At the r²SCAN level, BaInGa2Ge (Imm2) shows a states at the Fermi level of 0.23 per eV per atom.
At the r²SCAN level, monoclinic Rh2SnBi (P21/c, #14) shows a states at the Fermi level of 0.22 per eV per atom.
According to r²SCAN, tetragonal Mg3AgAu2 (P4/mmm, #123) has a states at the Fermi level of 0.28 per eV per atom.
At the r²SCAN level, Sr3Ag2Zn2 (C2/m) shows a states at the Fermi level of 0.65 per eV per atom.
At the r²SCAN level, orthorhombic Ti4Ru3Zn (Pmmm, #47) shows a states at the Fermi level of 0.31 per eV per atom.
According to r²SCAN, Sr2AgZn3 (Cm) has a states at the Fermi level of 0.62 per eV per atom.
According to r²SCAN, monoclinic Ca8PdGa2 (C2/m, #12) has a states at the Fermi level of 0.72 per eV per atom.
According to r²SCAN, orthorhombic Zr3CBi (Cmmm, #65) has a states at the Fermi level of 0.63 per eV per atom.
According to r²SCAN, orthorhombic ScIrAl2 (Cmcm, #63) has a states at the Fermi level of 0.56 per eV per atom.
According to r²SCAN, Rh6PtGa (C2/m) has a states at the Fermi level of 1.16 per eV per atom.
At the r²SCAN+rVV10 level, orthorhombic Ba2AgZrSe5 (Cmc21, #36) shows a states at the Fermi level of 0.38 per eV per atom.
At the r²SCAN level, tetragonal Mg2Rh4GaGe (P4/mmm, #123) shows a states at the Fermi level of 0.19 per eV per atom.